Calculated properties

When a Zn atom (neighbours O at 1.89 and 1.98 Å; H at 1.69 and 1.73 Å; nearest metal Zn at 2.95 Å; 1.69 Å from the defect) at an O vacancy holding two H (charge 0; as two H on metals; the missing O was bonded to 1 Ga and 2 Zn; nearest metals Zn at 1.7 Å, Ga at 2.2 Å, Zn at 2.6 Å, Zn at 3.3 Å and Ga at 3.7 Å) in low-density non-crystalline InGaZnO$_4$ (mass density 5.53 g/cm³) is calculated with LAK on r2SCAN geometries (remark: such values missed their lab check; a learned potential made the glass; includes a lasting rearrangement of the glass), the ⁶⁷Zn NMR quadrupolar coupling parameter C_Q is 16.6 MHz and the EFG tensor asymmetry is 0.54.